Formula  Method  Stretched N–N distance of the dissociating bond in the transition state [Å]  Imaginary frequency of the transition state (magnitude, rigid slab) [cm^-1]  Transition-state net Bader charge of the adsorbate [e]  ZPE difference between transition state and initial state [eV]
bond scission of adsorbed NHN that gives NH* and N* on molybdenum (110)  rev-vdW-DF2  1.79  582  -1.50  -0.06
CH$_{3}$N(CH)NH$_{2}$* dissociation into CH$_{3}$NCH* and NH$_{2}$* on Rh(111)  rev-vdW-DF2  1.87  376  -0.22  -0.08